DFT results

- C6H3N3O9 [P21, #4]: r2SCAN+rVV10 number of electrons in occupied 2p states per C atom 2.2, VBM-referenced center of mass of the occupied C 2p partial DOS -5.41 eV, number of electrons in occupied 1s states per H atom 0.3, VBM-referenced center of mass of the occupied H 1s partial DOS -8.44 eV, number of electrons in occupied 2p states per O atom 4.4, VBM-referenced center of mass of the occupied O 2p partial DOS -3.97 eV